Simulation summary

Compound  Symmetry  Theory  Remark  Result
MoS2 on WSSe  -  HSE06 with r2SCAN's spin-orbit shift  -  calculated bandgap of the bottom layer 1.90 eV; calculated bandgap of the top layer 2.07 eV
HfH2(101)/AlGaAs2(100) [zincblende (110)] interface, fit 3  -  r2SCAN+rVV10  -  d_min (film–substrate) 2.34 Å; interfacial dipole -0.726 eV
Rh(111) on rhombohedral MoS2(0001)  -  r2SCAN+rVV10 with HSE06 band edges  this method failed a lab check: a barrier's change between two metals on one substrate  n-type SBH 0.644 eV; p-type SBH 0.767 eV
RuAl(110)/AlO2H(100) interface  -  r2SCAN+rVV10  this method failed a lab check: work of separation  work of separation W_sep 0.779 J/m²
SiB3(010)/Ba2CaWO6(112)  -  r2SCAN+rVV10 with HSE06 band edges  -  VBO (film relative to the substrate) 2.06 eV; CBO (film relative to the substrate) 0.00604 eV
Sn2Zn2As3N  #5  DFT-r2SCAN  -  V/N 21.7 Å³ per atom
Cr2AlC(0001)/SrH2(001) interface  -  r2SCAN+rVV10  -  d_min (film–substrate) 1.71 Å; interfacial dipole 3.23 eV
MoP(0001)/Ba3P2O8(0001) interface  -  r2SCAN+rVV10  -  d_min (film–substrate) 2.47 Å; interfacial dipole 3.82 eV
Ag(111) on Tb2O2Te(101), fit 4  -  r2SCAN+rVV10 with HSE06 band edges  this method failed a lab check: a barrier's change between two metals on one substrate; 4f levels left out  n-type SBH 1.05 eV; p-type SBH 0.716 eV
Fm-3m YH2(110) on I4/mmm TiAl3(112)  -  r2SCAN+rVV10  -  work of separation W_sep 1.57 J/m²; d_min (film–substrate) 2.15 Å; work function of the film minus that of the substrate -2.51 eV
W(110) on MgGa2O4(001) (spinel structure)  -  r2SCAN+rVV10 with HSE06 band edges  -  n-type SBH 1.09 eV
SrS2(100)/monoclinic BiVO4(11-1), fit 2  -  r2SCAN+rVV10 with HSE06 band edges  -  VBO (film relative to the substrate) 2.42 eV; CBO (film relative to the substrate) 1.66 eV